{"formula": "WVSe3Te", "case": "sheet, on the lattice of WMoSe3Te", "xc": "DFT (PBE)", "remark": "doubtful", "E_vac − E_F [eV]": 5.35}
{"formula": "MnFeBr4", "case": "two-dimensional (2D) nanosheet, +2% in-plane uniaxial strain perpendicular to the shortest lattice vector", "xc": "DFT (PBEsol)", "E_vac − E_F [eV]": 5.22}
{"formula": "TaSnSe4", "case": "two-dimensional (2D) nanosheet, isotropic in-plane strain of -1%", "xc": "AM05", "E_vac − E_F [eV]": 5.24}
{"formula": "SnVS4", "case": "two-dimensional (2D) nanosheet", "xc": "RPBE", "E_vac − E_F [eV]": 6.08}
{"formula": "Zn2SeTe", "case": "two-dimensional (2D) nanosheet", "xc": "DFT (PBE)", "E_vac − E_F [eV]": 4.59}
{"formula": "V3GeSe8", "case": "sheet, +2.4% biaxial strain in its plane", "xc": "DFT-LDA", "remark": "doubtful", "E_vac − E_F [eV]": 5.54}
{"formula": "niobium diselenide", "case": "two-dimensional (2D) nanosheet, +2% uniaxial strain along the shortest lattice vector", "xc": "DFT (PBE)", "E_vac − E_F [eV]": 4.91}
{"formula": "HfPtS2Te2", "case": "two-dimensional (2D) nanosheet, +1.5% uniaxial strain along the shortest lattice vector", "xc": "DFT (PBEsol)", "E_vac − E_F [eV]": 4.67}
{"formula": "ReMoS4", "case": "two-dimensional (2D) nanosheet, +1.6% in-plane uniaxial strain perpendicular to the shortest lattice vector", "xc": "DFT (PBEsol)", "E_vac − E_F [eV]": 4.57}
{"formula": "HgGeSe3", "case": "two-dimensional (2D) nanosheet", "xc": "DFT-LDA", "remark": "doubtful", "E_vac − E_F [eV]": 6.05}
{"formula": "vanadium diselenide", "case": "two-dimensional (2D) nanosheet", "xc": "DFT (PBE)", "E_vac − E_F [eV]": 5.00}
{"formula": "HfTaSe4", "case": "two-dimensional (2D) nanosheet, -2% in-plane uniaxial strain perpendicular to the shortest lattice vector", "xc": "DFT (PBEsol)", "E_vac − E_F [eV]": 4.91}
{"formula": "tantalum disulfide", "case": "two-dimensional (2D) nanosheet, isotropic in-plane strain of +1.6%", "xc": "BLYP", "E_vac − E_F [eV]": 4.90}
{"formula": "SnWS4", "case": "sheet", "xc": "DFT (PBE)", "E_vac − E_F [eV]": 5.88}
{"formula": "WMoTe4", "case": "two-dimensional (2D) nanosheet", "xc": "BLYP", "E_vac − E_F [eV]": 4.23}
{"formula": "HfSeTe", "case": "two-dimensional (2D) nanosheet", "xc": "r2SCAN meta-GGA", "E_vac − E_F [eV]": 4.76}